First-principles data

When CaPb2 (P63/mmc) ((0001) in-plane biaxial strain of -2%) is calculated with GGA-PBE, the calculated VBM–CBM gap is 0.00 eV. When Pd2GeSi (P21) is calculated with GGA-PBE, the average volume per atom is 15.7 Å3/atom.